{"formula": "Ge_2Si≡Ge• centre near the interface of SiO2 on relaxed Si0.25Ge0.75(001)", "case": "0.5 Å into the Si0.25Ge0.75 from interface 2, total charge 0, reaction: Ge• + HCl → Ge-Cl + H", "xc": "LC-ωPBE", "remark": "one path at one site in one model; not checked against measurements", "initial-state energy relative to the isolated neutral dangling bond and gas-phase HCl [eV]": 0.10, "final-state energy, EFS, with the bare neutral dangling bond and HCl in the gas phase as the energy zero [eV]": 1.22, "reaction energy for infinitely separated reactants and products [eV]": 1.13}
{"formula": "clean GaN(10-10)", "case": "ordered monolayer of the sulfonic acid C18H38O3S (R-SO3H → RSO3* + H*, R = octadecyl, H* on a surface anion), surface density 2.43 molecules per nm², 2 in each cell", "xc": "rev-vdW-DF2", "remark": "this kind of calculation missed its lab check; such tilts were far too large", "average tilt of the tails away from the perpendicular to the surface [deg]": 64}
{"formula": "α-cristobalite SiO2(101) with a single-silanol density of 4.9 nm⁻²", "case": "band of the O-H stretch of weakly hydrogen-bonded OH bonded to Si (the lower in wavenumber of 2 such; 2 modes per cell) at the reacting site before the step O-H* + HfCl4 → O-HfCl3* + HCl, A_cell = 1.6 nm²", "xc": "rev-vdW-DF2", "remark": "such values missed their lab check in r2SCAN+rVV10", "intensity-weighted average harmonic wavenumber [cm^-1]": 3539}
{"formula": "non-crystalline InGaZnO4", "case": "In atom (bonded to 6 O; 3.58 Å from the defect) at an O vacancy with one H 2.1 Å away (charge -1; as H on metal; the missing O was bonded to 1 Ga and 2 Zn; the metals nearest to the vacant site are Zn at 1.4 Å, Ga at 1.6 Å, Zn at 2.8 Å, Zn at 3.4 Å and Zn at 3.6 Å)", "xc": "DFT-r2SCAN", "remark": "not checked against measurements; a learned potential made the glass; metals trap two of the electrons, and in HSE06 such forms are almost never as stable as charge +1; without the cell's charged background, about 0.2 eV higher per unit of positive charge; with the core hole its sign may differ", "initial-state contribution to the In 1s binding energy shift from the average over In atoms in the defect-free film [eV]": -0.22, "In 1s BE shift (initial state only, same atom, defective minus pristine) [eV]": -0.04}
{"formula": "an adlayer of cod on Al/Cu-terminated θ-CuAl2(101)", "case": "1.41 nm² cell, cod: 1,5-cyclooctadiene", "xc": "rev-vdW-DF2", "remark": "the surface itself rearranges; a forced packing, past saturation", "eΦ at an adsorbate coverage of 5.0 per nm² [eV]": 4.01, "average QTAIM (Bader) charge per adsorbate at 5.0 nm⁻² [e]": -0.82}
{"formula": "reaction TaH2Cp2* → TaHCp2* + H* on N-terminated ε-TaN(10-11)", "xc": "r2SCAN+rVV10//rev-vdW-DF2", "remark": "the same calculation in rev-vdW-DF2 missed its lab check; an adsorbate's ring lies on the surface, and has nearly left its metal", "ETS − EIS, with the adsorbed reactant as initial state [eV]": 0.28}
{"formula": "bare monoclinic HfO2(-111)", "case": "one impact of a neutral 50 eV Ar atom, incident at 30° from the normal, on a line that passes 1.97 Å from O 1.0 Å below the top and 0.48 Å from Hf 1.5 Å below the top, slab at 0 K, depths below the host's highest atom, negative above it", "xc": "r2SCAN molecular dynamics", "remark": "one trajectory, not a mean", "projectile kinetic energy Ek at time 27.9 fs [eV]": 9.46, "projectile kinetic energy Ek at time 40.9 fs [eV]": 26.64, "projectile kinetic energy Ek at time 52.3 fs [eV]": 27.01, "projectile kinetic energy Ek at time 58 fs [eV]": 26.97, "projectile kinetic energy Ek at time 69.4 fs [eV]": 26.93}
{"formula": "amorphous InGa3Zn2O8 with an amorphous Al2O3 overlayer", "case": "Al atom (bonded to 4 O at 1.73 to 1.86 Å; 1.9 Å from the defect's centre; 0.2 Å into the amorphous InGa3Zn2O8 from the interface) at N on O's site with added H (charge +4; spin moment 2 μB; 0.4 Å into the amorphous InGa3Zn2O8 from the interface) in a stack", "xc": "r2SCAN ΔSCF on HSE06 geometries", "remark": "atoms' shifts narrowly missed their lab check; one small model of the interface; the mean of any spin-split line; includes a wider rearrangement of the stack; an unsure alignment; the frozen core made Al's shifts 12% off in test molecules", "defect-induced shift in the Al 2p binding energy of the same atom [eV]": 0.22}
{"formula": "BiSbTe3", "sg": "P2/m", "case": "vanadium substituting for antimony, ordered alloy", "xc": "r2SCAN+rVV10", "number of unpaired electrons in the 0 charge state": 2, "number of unpaired electrons in the -1 charge state": 3, "local magnetic moment on the V atom in charge state 0, within its PAW sphere [μB]": 2.25, "local magnetic moment on the V atom in charge state -1, within its PAW sphere [μB]": 2.55}
{"formula": "an adatom of Sn on free-standing monolayer InSe", "xc": "DFT-HSE06", "remark": "not checked against measurements", "binding energy of the free neutral atom to the sheet (positive if bound) [eV]": 0.95}
{"formula": "one N atom on suspended single-layer 1H-MoS2 with one upper-face S replaced by O", "xc": "rev-vdW-DF2 on r2SCAN+rVV10 geometries", "remark": "barely checked against measurements; bonds of the sheet break open", "deepest-site energy with respect to half a N2 molecule [eV]": 3.39, "energy relative to an adatom on the pristine sheet, at its deepest site [eV]": -0.29}
{"formula": "wurtzite Al0.67Sc0.33N with C on 2.08% of the anion sites and O on 2.08% of the anion sites", "case": "stress-free, one quasi-random Al32Sc16CN46O cell, uniform polarization reversal through the layered hexagonal structure", "xc": "r2SCAN+rVV10", "mean anion displacement relative to the cations [Å]": 1.021, "path-averaged Z* per anion [e]": -3.02}
{"formula": "gaseous SeCl(NH2)", "case": "name: amidochloroselenium", "xc": "binary-encounter-Bethe (BEB) theory on Hartree-Fock orbitals with an ωB97M-V threshold", "remark": "this method missed its lab check", "maximum total electron-impact ionization cross section [Å²]": 9.64}
{"formula": "unpassivated (10-10) face of wurtzite ZnO", "case": "ordered monolayer of the thiol C6H5F9S (R-SH → RS* + H*, R = 1H,1H,2H,2H-perfluorohexyl, H* on a surface anion), surface density 1.99 molecules per nm², 1 in each cell", "xc": "optB88-vdW on rev-vdW-DF2 geometries", "remark": "not checked against measurements", "per-molecule reaction energy ΔEr (from the uncoated surface and gaseous reactant, ΔEr < 0 favorable) [eV]": -2.84}
{"formula": "O interstitial in amorphous In-Ga-Zn-O (In:Ga:Zn = 1:1:2)", "case": "site hosting a peroxide anion at net defect charge 0, cation–O distances 1.89 and 1.97 Å (both Ga) for one atom, 2.10 Å (Zn) and 2.14 Å (In) for the other", "xc": "DD-PBE0", "remark": "a learned potential made the glass; not checked against measurements, and a related check on crystals missed; a single hole may be bound too weakly; one site in one model; includes a lasting rearrangement of the glass; a lower form of another sort isn't counted", "defect correlation energy U_eff [eV]": -0.99}
{"formula": "polar orthorhombic (Pca21) Hf0.5Zr0.5O2", "case": "clamped to the polar phase's (011) plane at +3% biaxial strain, in its own lowest orientation, one quasi-random Hf16Zr16O64 cell", "xc": "HSE06 on r2SCAN+rVV10 geometries", "remark": "not checked against measurements", "total energy relative to the ferroelectric orthorhombic (Pca2_1) film [meV per formula unit]": 0.0}